First-principles data

Crystal & Symmetry & System & Theory & Calculated energy band gap [eV] & observed \\
\hline
strontium copper antimonide (Sr$_{2}$CuSb) & No. 225 & lattice fixed to that of Sr$_{2}$AuSb & HSE06 & 0.49 & - \\
Ti$_{2}$Ag$_{5}$ intermetallic & No. 166 & at 3 gigapascals & PBEsol & 0.00 & - \\
lithium copper zirconium telluride (LiCu$_{3}$ZrTe$_{4}$) & No. 215 & +2.4% shear, axes [001] and [110] & HSE06 & 2.17 & - \\
iron iridium silicide (Fe$_{5}$IrSi$_{2}$) & No. 115 & - & PBEsol & 0.00 & - \\
CaTiO3 & I4/m & - & HSE06 & 5.15 & CaTiO3 (perovskite, Pnma): band gap 3.5 eV (approximate) \\
C6H8Bi8S8 & C2/m & at 3 GPa & rVV10 & 0.00 & - \\
lutetium bismuth aluminum nitride (Lu$_{3}$Bi$_{3}$Al$_{2}$N) & No. 42 & lattice fixed to that of Lu$_{3}$Sc$_{3}$Al$_{2}$N & HSE06 & 0.00 & - \\
In1 K1 P2 S7 & No. 5 & at 2 gigapascals & evGW@r²SCAN & 3.96 & - \\
europium nickel silicide (EuNiSi$_{3}$) & No. 107 & lattice fixed to that of EuNiGe$_{3}$ & PBEsol & 0.00 & - \\
CdAuP & P63/mmc & - & HSE06 & 0.00 & - \\
MgZn2Hg2Te5 & Cm & - & HSE06 & 1.31 & - \\
Hg2 Pb1 S1 Te2 & No. 156 & - & rVV10 & 0.00 & - \\